two-atom system of uncharged Li and V in free space, vs. E_cm, classical scattering on the repulsive part of V(r), lowest state found / scalar-relativistic r²SCAN (remark: not checked against measurements) / momentum-transport cross section for collisions at 100 eV: 1.56 Å² / momentum-transport cross section for collisions at 300 eV: 0.744 Å² / momentum-transport cross section for collisions at 1000 eV: 0.295 Å² / momentum-transport cross section for collisions at 3000 eV: 0.106 Å²
two-atom system of uncharged Mn and Sr in free space, vs. E_cm, classical scattering on the repulsive part of V(r), lowest state found / scalar-relativistic r²SCAN (remark: not checked against measurements) / momentum-transport cross section for collisions at 100 eV: 3.79 Å² / momentum-transport cross section for collisions at 300 eV: 2.39 Å² / momentum-transport cross section for collisions at 1000 eV: 1.32 Å² / momentum-transport cross section for collisions at 3000 eV: 0.663 Å²
an isolated pair of neutral Rb and Pd atoms, lowest electronic state found, classical scattering by the repulsive part of the potential, by centre-of-mass energy / scalar-relativistic MP2 (remark: not checked against measurements) / momentum-transport cross section for collisions at 100 eV: 4.63 Å² / momentum-transport cross section for collisions at 300 eV: 3.03 Å² / momentum-transport cross section for collisions at 1000 eV: 1.72 Å² / momentum-transport cross section for collisions at 3000 eV: 0.898 Å²
an isolated pair of neutral Cl and V atoms, lowest electronic state found, classical scattering by the repulsive part of the potential, by centre-of-mass energy / scalar-relativistic PBE0 (remark: not checked against measurements) / momentum-transport cross section for collisions at 100 eV: 3.19 Å² / momentum-transport cross section for collisions at 300 eV: 1.89 Å² / momentum-transport cross section for collisions at 1000 eV: 0.918 Å² / momentum-transport cross section for collisions at 3000 eV: 0.414 Å²
two-atom system of uncharged Ne and Co in free space, vs. E_cm, classical scattering on the repulsive part of V(r), lowest state found / scalar-relativistic CCSD(T) (remark: not checked against measurements; less sure, as one determinant describes the pair poorly) / momentum-transport cross section for collisions at 100 eV: 2.53 Å² / momentum-transport cross section for collisions at 300 eV: 1.41 Å² / momentum-transport cross section for collisions at 1000 eV: 0.668 Å² / momentum-transport cross section for collisions at 3000 eV: 0.308 Å²
an isolated pair of neutral He and La atoms, lowest electronic state found, classical scattering by the repulsive part of the potential, by centre-of-mass energy / scalar-relativistic PBE0 (remark: not checked against measurements) / momentum-transport cross section for collisions at 100 eV: 1.96 Å² / momentum-transport cross section for collisions at 300 eV: 0.990 Å² / momentum-transport cross section for collisions at 1000 eV: 0.393 Å² / momentum-transport cross section for collisions at 3000 eV: 0.148 Å²
an isolated pair of neutral Zr and Tc atoms, lowest electronic state found, classical scattering by the repulsive part of the potential, by centre-of-mass energy / scalar-relativistic LDA (remark: not checked against measurements) / momentum-transport cross section for collisions at 100 eV: 4.31 Å² / momentum-transport cross section for collisions at 300 eV: 2.95 Å² / momentum-transport cross section for collisions at 1000 eV: 1.71 Å² / momentum-transport cross section for collisions at 3000 eV: 0.900 Å²
two-atom system of uncharged Li and Br in free space, vs. E_cm, classical scattering on the repulsive part of V(r), lowest state found / scalar-relativistic CCSD(T) (remark: not checked against measurements; less sure, as one determinant describes the pair poorly) / momentum-transport cross section for collisions at 3000 eV: 0.138 Å²
two-atom system of uncharged Sn and Xe in free space, vs. E_cm, classical scattering on the repulsive part of V(r), lowest state found / scalar-relativistic ωB97M-V (remark: not checked against measurements) / momentum-transport cross section for collisions at 100 eV: 6.07 Å² / momentum-transport cross section for collisions at 300 eV: 3.79 Å² / momentum-transport cross section for collisions at 1000 eV: 2.14 Å² / momentum-transport cross section for collisions at 3000 eV: 1.14 Å²
two-atom system of uncharged Se and W in free space, vs. E_cm, classical scattering on the repulsive part of V(r), lowest state found / scalar-relativistic Hartree-Fock (remark: not checked against measurements) / momentum-transport cross section for collisions at 100 eV: 4.93 Å² / momentum-transport cross section for collisions at 300 eV: 3.11 Å² / momentum-transport cross section for collisions at 1000 eV: 1.73 Å² / momentum-transport cross section for collisions at 3000 eV: 0.968 Å²
two-atom system of uncharged H and I in free space, vs. E_cm, classical scattering on the repulsive part of V(r), lowest state found / scalar-relativistic r²SCAN (remark: not checked against measurements) / momentum-transport cross section for collisions at 100 eV: 1.23 Å² / momentum-transport cross section for collisions at 300 eV: 0.569 Å² / momentum-transport cross section for collisions at 1000 eV: 0.211 Å² / momentum-transport cross section for collisions at 3000 eV: 0.0681 Å²
two-atom system of uncharged Sr and In in free space, vs. E_cm, classical scattering on the repulsive part of V(r), lowest state found / scalar-relativistic LDA (remark: not checked against measurements) / momentum-transport cross section for collisions at 100 eV: 5.21 Å² / momentum-transport cross section for collisions at 300 eV: 3.21 Å² / momentum-transport cross section for collisions at 1000 eV: 1.80 Å² / momentum-transport cross section for collisions at 3000 eV: 0.950 Å²
an isolated pair of neutral Al and Zr atoms, lowest electronic state found, classical scattering by the repulsive part of the potential, by centre-of-mass energy / scalar-relativistic LDA (remark: not checked against measurements) / momentum-transport cross section for collisions at 100 eV: 3.79 Å² / momentum-transport cross section for collisions at 300 eV: 2.15 Å² / momentum-transport cross section for collisions at 1000 eV: 1.03 Å² / momentum-transport cross section for collisions at 3000 eV: 0.486 Å²
two-atom system of uncharged Xe and Re in free space, vs. E_cm, classical scattering on the repulsive part of V(r), lowest state found / scalar-relativistic PBE0 (remark: not checked against measurements) / momentum-transport cross section for collisions at 100 eV: 5.92 Å² / momentum-transport cross section for collisions at 300 eV: 3.83 Å² / momentum-transport cross section for collisions at 1000 eV: 2.18 Å² / momentum-transport cross section for collisions at 3000 eV: 1.23 Å²
two-atom system of uncharged Ru and I in free space, vs. E_cm, classical scattering on the repulsive part of V(r), lowest state found / scalar-relativistic CCSD(T) (remark: not checked against measurements) / momentum-transport cross section for collisions at 100 eV: 5.45 Å² / momentum-transport cross section for collisions at 300 eV: 3.54 Å² / momentum-transport cross section for collisions at 1000 eV: 1.97 Å² / momentum-transport cross section for collisions at 3000 eV: 1.07 Å²
two-atom system of uncharged Ca and Ta in free space, vs. E_cm, classical scattering on the repulsive part of V(r), lowest state found / scalar-relativistic LDA (remark: not checked against measurements) / momentum-transport cross section for collisions at 100 eV: 4.17 Å² / momentum-transport cross section for collisions at 300 eV: 2.61 Å² / momentum-transport cross section for collisions at 1000 eV: 1.43 Å² / momentum-transport cross section for collisions at 3000 eV: 0.752 Å²
an isolated pair of neutral F and Ni atoms, lowest electronic state found, classical scattering by the repulsive part of the potential, by centre-of-mass energy / scalar-relativistic Hartree-Fock (remark: not checked against measurements) / momentum-transport cross section for collisions at 100 eV: 2.32 Å² / momentum-transport cross section for collisions at 300 eV: 1.30 Å² / momentum-transport cross section for collisions at 1000 eV: 0.632 Å² / momentum-transport cross section for collisions at 3000 eV: 0.290 Å²
two-atom system of uncharged O and Cl in free space, vs. E_cm, classical scattering on the repulsive part of V(r), lowest state found / scalar-relativistic LDA (remark: not checked against measurements) / momentum-transport cross section for collisions at 100 eV: 1.98 Å² / momentum-transport cross section for collisions at 300 eV: 1.19 Å² / momentum-transport cross section for collisions at 1000 eV: 0.502 Å² / momentum-transport cross section for collisions at 3000 eV: 0.200 Å²
two-atom system of uncharged N and Ca in free space, vs. E_cm, classical scattering on the repulsive part of V(r), lowest state found / scalar-relativistic ωB97M-V (remark: not checked against measurements) / momentum-transport cross section for collisions at 100 eV: 2.01 Å²
two-atom system of uncharged Al and Rh in free space, vs. E_cm, classical scattering on the repulsive part of V(r), lowest state found / scalar-relativistic LDA (remark: not checked against measurements) / momentum-transport cross section for collisions at 100 eV: 3.51 Å² / momentum-transport cross section for collisions at 300 eV: 2.16 Å² / momentum-transport cross section for collisions at 1000 eV: 1.08 Å² / momentum-transport cross section for collisions at 3000 eV: 0.519 Å²
an isolated pair of neutral Tl atoms, lowest electronic state found, classical scattering by the repulsive part of the potential, by centre-of-mass energy / scalar-relativistic ωB97M-V (remark: not checked against measurements) / momentum-transport cross section for collisions at 100 eV: 6.33 Å² / momentum-transport cross section for collisions at 300 eV: 4.23 Å² / momentum-transport cross section for collisions at 1000 eV: 2.48 Å² / momentum-transport cross section for collisions at 3000 eV: 1.43 Å²
two-atom system of uncharged Kr and Os in free space, vs. E_cm, classical scattering on the repulsive part of V(r), lowest state found / scalar-relativistic LDA (remark: not checked against measurements) / momentum-transport cross section for collisions at 100 eV: 4.91 Å² / momentum-transport cross section for collisions at 300 eV: 3.21 Å² / momentum-transport cross section for collisions at 1000 eV: 1.83 Å² / momentum-transport cross section for collisions at 3000 eV: 1.01 Å²
two-atom system of uncharged C and Na in free space, vs. E_cm, classical scattering on the repulsive part of V(r), lowest state found / scalar-relativistic Hartree-Fock (remark: not checked against measurements) / momentum-transport cross section for collisions at 100 eV: 1.54 Å² / momentum-transport cross section for collisions at 300 eV: 0.777 Å² / momentum-transport cross section for collisions at 1000 eV: 0.315 Å² / momentum-transport cross section for collisions at 3000 eV: 0.106 Å²
two-atom system of uncharged Li and Zr in free space, vs. E_cm, classical scattering on the repulsive part of V(r), lowest state found / scalar-relativistic r²SCAN (remark: not checked against measurements) / momentum-transport cross section for collisions at 100 eV: 2.05 Å² / momentum-transport cross section for collisions at 300 eV: 1.03 Å² / momentum-transport cross section for collisions at 1000 eV: 0.434 Å² / momentum-transport cross section for collisions at 3000 eV: 0.160 Å²
an isolated pair of neutral As and Pb atoms, lowest electronic state found, classical scattering by the repulsive part of the potential, by centre-of-mass energy / scalar-relativistic PBE0 (remark: not checked against measurements) / momentum-transport cross section for collisions at 100 eV: 5.02 Å² / momentum-transport cross section for collisions at 300 eV: 3.27 Å² / momentum-transport cross section for collisions at 1000 eV: 1.88 Å² / momentum-transport cross section for collisions at 3000 eV: 1.03 Å²
two-atom system of uncharged O and Os in free space, vs. E_cm, classical scattering on the repulsive part of V(r), lowest state found / scalar-relativistic MP2 (remark: not checked against measurements) / momentum-transport cross section for collisions at 100 eV: 2.68 Å² / momentum-transport cross section for collisions at 300 eV: 1.73 Å² / momentum-transport cross section for collisions at 1000 eV: 0.930 Å² / momentum-transport cross section for collisions at 3000 eV: 0.454 Å²
two-atom system of uncharged Li and Te in free space, vs. E_cm, classical scattering on the repulsive part of V(r), lowest state found / scalar-relativistic r²SCAN (remark: not checked against measurements) / momentum-transport cross section for collisions at 100 eV: 2.27 Å² / momentum-transport cross section for collisions at 300 eV: 1.20 Å² / momentum-transport cross section for collisions at 1000 eV: 0.502 Å² / momentum-transport cross section for collisions at 3000 eV: 0.200 Å²
two-atom system of uncharged N and In in free space, vs. E_cm, classical scattering on the repulsive part of V(r), lowest state found / scalar-relativistic Hartree-Fock (remark: not checked against measurements) / momentum-transport cross section for collisions at 100 eV: 2.87 Å² / momentum-transport cross section for collisions at 300 eV: 1.64 Å² / momentum-transport cross section for collisions at 1000 eV: 0.813 Å² / momentum-transport cross section for collisions at 3000 eV: 0.363 Å²
two-atom system of uncharged Ga and As in free space, vs. E_cm, classical scattering on the repulsive part of V(r), lowest state found / scalar-relativistic CCSD(T) (remark: not checked against measurements) / momentum-transport cross section for collisions at 100 eV: 3.68 Å² / momentum-transport cross section for collisions at 300 eV: 2.34 Å²
an isolated pair of neutral Be and B atoms, lowest electronic state found, classical scattering by the repulsive part of the potential, by centre-of-mass energy / scalar-relativistic MP2 (remark: not checked against measurements) / momentum-transport cross section for collisions at 100 eV: 0.891 Å² / momentum-transport cross section for collisions at 300 eV: 0.364 Å² / momentum-transport cross section for collisions at 1000 eV: 0.115 Å² / momentum-transport cross section for collisions at 3000 eV: 0.0299 Å²
two-atom system of uncharged Si and Ag in free space, vs. E_cm, classical scattering on the repulsive part of V(r), lowest state found / scalar-relativistic ωB97M-V (remark: not checked against measurements) / momentum-transport cross section for collisions at 100 eV: 3.67 Å² / momentum-transport cross section for collisions at 300 eV: 2.30 Å² / momentum-transport cross section for collisions at 1000 eV: 1.17 Å² / momentum-transport cross section for collisions at 3000 eV: 0.560 Å²
two-atom system of uncharged Na and W in free space, vs. E_cm, classical scattering on the repulsive part of V(r), lowest state found / scalar-relativistic Hartree-Fock (remark: not checked against measurements) / momentum-transport cross section for collisions at 100 eV: 3.72 Å² / momentum-transport cross section for collisions at 300 eV: 2.13 Å² / momentum-transport cross section for collisions at 1000 eV: 1.09 Å² / momentum-transport cross section for collisions at 3000 eV: 0.547 Å²